PBEsol run on fcc Al Σ13 (510)[001] symmetric tilt grain boundary containing Mg, one solute atom per 1.22 nm² (remark: only its sign in r2SCAN was checked against measurements) finished: Rice-Wang change in work of separation per solute atom, solute left in its as-cleaved position (negative if embrittling) = 0.23 eV
RPBE run on Ni at the Σ13 (31-40)[0001] symmetric tilt grain boundary in hcp Ru, one solute atom per 0.83 nm² (remark: only its sign in r2SCAN was checked against measurements; the host has moments that may be an artifact) finished: Rice-Wang change in work of separation per solute atom, solute left in its as-cleaved position (negative if embrittling) = -0.14 eV
PBEsol run on (11-21) twin boundary of WC-structure TaN doped with Cu on an interstitial site, one solute atom per 0.66 nm² (remark: not checked against measurements) finished: effect of solute on work of separation, per solute atom, Rice-Wang (positive = cohesion-enhancing, negative = embrittling), ground-state solute site on either fracture surface = -3.76 eV
RPBE run on tin atom replacing rhodium at the Σ3 [1-10](111) symmetric tilt grain boundary in RhAl of CsCl type, one solute atom per 0.61 nm² (remark: not checked against measurements; the fracture surfaces are metastable) finished: Rice-Wang change in work of separation per solute atom, solute left in its as-cleaved position (negative if embrittling) = -2.19 eV